{"formula": "Sc4Ge7Cl", "sg": "Cmcm, No. 63", "xc": "r2SCAN+rVV10", "density ρ [g/cm^3]": 5.45, "E_hull (compound itself excluded from the hull) [meV atom⁻¹]": 36, "cohesive energy of the solid [eV/atom]": 4.69, "Fermi-level density of states [per eV per atom]": 0.33}
{"formula": "Sr2Ag3AsO6", "sg": "C2/m, No. 12", "xc": "hybrid DFT (HSE06)", "calculated Eg^dir [eV]": 2.46, "density ρ [g/cm^3]": 5.75}
{"formula": "Co5Ni3", "sg": "Cmmm, No. 65", "xc": "DFT (r2SCAN)", "G [GPa]": 75, "Young's modulus E [GPa]": 201}
{"formula": "cubic trizirconium tetranitride", "xc": "DFT (r2SCAN)", "ΔHf [eV/atom]": -1.7}
{"formula": "TeClF5 (tellurium chloropentafluoride)", "sg": "P1, No. 1", "xc": "r2SCAN+rVV10", "self-trapping energy of the hole polaron [eV]": 0.80, "separation between the STH level and the top of the valence band [eV]": 1.78}
{"formula": "WBAs", "sg": "Cmcm, No. 63", "xc": "DFT (r2SCAN)", "volume per atom [Å³/atom]": 14}
{"formula": "Mg3N2 (trimagnesium dinitride)", "sg": "R-3c, No. 167", "xc": "DFT (r2SCAN)", "net magnetic moment μ [μB per atom]": 0.0}
{"formula": "Ti3Hg2C2", "sg": "R-3m, No. 166", "case": "(0001) face, slab: large", "xc": "DFT (r2SCAN)", "meta-GGA (r2SCAN) adsorption energy for *F [eV]": -0.30}
{"formula": "Zr3TlB5", "sg": "R-3m, No. 166", "case": "(0001) face", "xc": "DFT (r2SCAN)", "E_vac − EF [eV]": 4.3}
{"formula": "Ag2WS4 (silver tetrathiotungstate)", "sg": "I-42m, No. 121", "xc": "r2SCAN+rVV10", "ΔHf [eV/atom]": -0.3}
{"formula": "Cs3SbO", "sg": "P-4m2", "case": "(111) surface", "xc": "r2SCAN+rVV10", "surface energy per unit area [J m-2]": 0.2}
{"formula": "MgRu2ZnSi2", "sg": "P-4m2, No. 115", "xc": "DFT (r2SCAN)", "G [GPa]": 110, "Young's modulus E [GPa]": 273}
{"formula": "Zr4NbHgCdTlB8", "sg": "P3m1, No. 156", "xc": "DFT (r2SCAN)", "density ρ [g/cm^3]": 8.30, "cohesive energy of the solid [eV/atom]": 5.91, "Fermi-level density of states [per eV per atom]": 0.248}
{"formula": "Ba5W4O15", "sg": "P-3m1, No. 164", "xc": "r2SCAN+rVV10", "density ρ [g/cm^3]": 8.45, "E_hull (compound itself excluded from the hull) [meV atom⁻¹]": 40, "cohesive energy of the solid [eV/atom]": 6.50, "Fermi-level density of states [per eV per atom]": 0.12}
{"formula": "Cu2InGa5As4S4", "sg": "P-4m2", "xc": "DFT (r2SCAN)", "density ρ [g/cm^3]": 4.96, "E_hull (compound itself excluded from the hull) [meV atom⁻¹]": 29, "cohesive energy of the solid [eV/atom]": 3.52}
{"formula": "CsSr2LaRu4Ir4Si4As4", "sg": "P4/mmm, No. 123", "xc": "r2SCAN, for its lowest face", "γs [J m-2]": 0.32, "WF [eV]": 0.78}